Simulation summary

With PBE, we obtain for Li<sub>16</sub>Nb<sub>2</sub>N<sub>8</sub>O in R-3 ((0001) plane strained biaxially by +0.8%) (remark: doubtful) a hole effective mass m<sub>h</sub>* harmonically averaged over directions of 2.683 m_0.

With WC, we obtain for PbCuPF in P4/mmm a calculated electronic band gap of 0.00 eV.

With PBE, we obtain for InGaO<sub>3</sub> II a calculated E<sub>g</sub>^dir of 1.440 eV. Experiment gives InGaO3 (β-Ga2O3 type, C2/m) a band gap of 3.3 eV (approximate).

Calculations on RuNbO4 in Cmmm (+1.5% shear strain between [001] and [010]) with r2SCAN yield a density of states within about 0.2 eV of the Fermi energy of 0.363 states/eV per atom, a spin polarization near the Fermi level of -68.46 % and a largest on-site spin moment of 0.988 Bohr magnetons.

With PW91, we obtain for AuAg<sub>2</sub>Sn in Amm2 (lattice parameters set to AuCu<sub>2</sub>Sn values) a density of states within about 0.2 eV of the Fermi energy of 0.242 states/eV per atom.

Calculations on trigonal Ge<sub>2</sub>Bi<sub>2</sub>Te<sub>5</sub> ((0001) in-plane biaxial strain of -1.5%, no out-of-plane cell relaxation) with r²SCAN+rVV10 yield a strain energy of 4.858 meV per atom and an average in-plane stress (tensile positive) of -1.623 GPa.

With r²SCAN+rVV10, we obtain for Pb<sub>3</sub>HfZr<sub>2</sub>Se<sub>9</sub> in P3m1 a calculated electronic band gap of 0.39 eV.

With r2SCAN, we obtain for Sc<sub>2</sub>PI in Fmmm (at 3 gigapascals) a density of states within about 0.2 eV of the Fermi energy of 0.529 states/eV per atom.